clean Si(100)-p(2×2) surface with asymmetric dimers, Si atom (bonded to 4 I) of intact adsorbed SiI4, coverage = 0.85/nm2 by HSE06 ΔSCF on r2SCAN+rVV10 geometries (remark: its lab check passed, but had no case like this; at best metastable, as a reacted form is lower; less sure, as electrons probably drifted into a level that the hole pulls down) -> core-level Si 2p3/2 binding energy (from the vacuum level of the adsorbate-free surface, calibrated to one measured line) 107.17 eV, core-level Si 2p3/2 binding-energy shift (relative to the substrate's own line) 2.88 eV
amorphous Si$_3$N$_4$ surface with 4.3 NH$_2$ and 4.3 NH groups per nm², surface Si atom (bonded to 3 N, and to F of the adsorbate; 2.3 Å below the adsorbate-free surface's top heavy atom) beside reacted SiF4 (split into F3Si (on N) and F (on Si)), coverage = 0.86/nm2 by PBEsol ΔSCF on r2SCAN+rVV10 geometries (remark: its lab check passed, but had no case like this; one small patch, and a learned potential made the glass; the surface is metastable, as it has a lower form; other products may be lower) -> core-level Si 2p3/2 binding energy (from the vacuum level of the adsorbate-free surface, calibrated to one measured line) 105.47 eV, core-level Si 2p3/2 binding-energy shift (relative to the substrate's own line) 0.36 eV
bare CoSi2(111), ending in a Si-Co-Si trilayer, Si atom (bonded to 2 H and 2 N, and to Co of the surface) of intact adsorbed SiH2(NEt2)2, coverage 0.91 per nm² by RPBE ΔSCF on r2SCAN+rVV10 geometries (remark: its lab check passed, but had no case like this; partly dissociated, with a bond stretched by over 18%; at best metastable, as a reacted form is lower) -> core-level Si 2p3/2 binding energy (from the Fermi level, calibrated to one measured line) 99.91 eV, core-level Si 2p3/2 binding-energy shift (relative to the substrate's own line) 0.41 eV
clean NiSi(010) (Pnma setting, b the shortest axis), surface Si atom (bonded to 4 Ni and Si, and to Cl of the adsorbate; 0.1 Å above the adsorbate-free surface's top heavy atom) beside reacted SiH2Cl2 (split into ClH2Si (on Ni and Si) and Cl (on Si)), coverage = 0.89/nm2 by PBEsol ΔSCF on r2SCAN+rVV10 geometries (remark: its lab check passed, but had no case like this; the thin slab distorts; the surface is metastable, as it has a lower form; other products may be lower) -> core-level Si 2p3/2 binding energy (from the Fermi level, calibrated to one measured line) 100.03 eV, core-level Si 2p3/2 binding-energy shift (relative to the substrate's own line) 0.26 eV